At the revPBE0 level, RbLi₂As (Fm3̄m) shows a computed lowest direct bandgap of 2.674 eV.
At the PET-OMat-S (machine-learned potential) level, Ti$_8$CuAgZn$_2$ (I4/mmm) shows a formation energy from the elements of -0.1 eV atom⁻¹.
At the r²SCAN level, MgPb2SnTe4 (P2/m) (remark: doubtful) shows an average electron effective mass of 0.23 m0.
At the HSE level, B$_3$GaN$_4$ (P3m1) shows a computed band gap of 4.4 eV.
At the r2SCAN+rVV10 level, CsRbWF6 (P3m1) (remark: doubtful: it includes the strain energy of another functional's geometry) shows a formation energy from the elements of -2.8 eV atom⁻¹.
According to r²SCAN, ordered Ga$_{0.25}$Al$_{0.25}$In$_{0.5}$Sb (Cm) has a ρ of 5.271 g/cm3, a ⟨d$_{NN}$⟩ of 2.707 Å, a lattice parameter along the a axis of 14.88 Å, a b of 4.485 Å, a unit-cell edge length c of 7.794 Å and a β (conventional cell) of 99.91 degrees.
According to r2SCAN+rVV10, V$_2$Te (P4/nmm) (at the lattice parameters of Ta$_2$Te) has an electronic density of states near the Fermi level (within about 0.2 eV) of 0.790 states/eV per atom.
At the HSEsol+SOC level, PbCd$_4$Te$_2$Se$_3$ (Cm) shows a computed band gap of 1.8 eV.
At the r2SCAN+D3(BJ) level, Au$_2$AgZn (P4/mmm) shows an atomic volume of 16 A^3/atom.
According to PET-OMat-S+D3(BJ) (machine-learned potential), Cs$_2$TeCl$_4$Br$_2$ (I4/mmm) has a formation energy from the elements of -1.6 eV atom⁻¹.
At the GGA-PBEsol level, ScAlIr$_2$ (P4/mmm) shows a bulk modulus K of 212 GPa.
At the GGA-PBEsol level, ZrIn$_3$ (I4/mmm) ((001) plane strained biaxially by +2.4%, remaining dimensions unchanged) (remark: without LO-TO splitting) shows a top zone-centre optical mode of 163 cm⁻¹.
According to r²SCAN, Ga$_4$AlAs$_2$N$_3$ (P1) has a largest normal-mode wavenumber at the simulation cell's Brillouin-zone center of 610.9 cm⁻¹ and an alloy formation enthalpy from the I$\bar{4}$ parent compounds Ga$_4$AlN$_5$ and Ga$_4$AlAs$_5$ of 216.8 meV per atom.
At the GGA-PBEsol level, ordered RbCl$_{0.25}$Br$_{0.75}$ (Pm$\bar{3}$m) (+2.4% strain along [110], no Poisson relaxation) (remark: without LO-TO splitting) shows a top zone-centre optical mode of 96 cm⁻¹.
According to GGA-PBEsol, Fr₂AgInCl₆ (Fm3̄m) (remark: doubtful) has a relative permittivity ε$_r$ (electronic contribution, averaged over directions) of 4.102 and a static refractive index n(0) averaged over directions of 2.025.
According to LDA, In$_4$NAs$_2$Sb (P3m1) (remark: doubtful: it includes the strain energy of another functional's geometry) has a formation energy from the elements of 0.1 eV atom⁻¹.